Simulation summary

## rhombohedral AgRhSe2 (#166)
r2SCAN results
electron effective mass in the ab plane: 0.27 m₀
effective mass of electrons along the crystallographic c axis: 0.23 m₀

## monoclinic SrHoAgTe3 (#11)
r²SCAN+rVV10 results
conduction-band effective mass along b: 0.27 m₀
electron mass 4° off the a-axis: 0.30 m₀
electron effective mass at 4° from c*: 3.5 m₀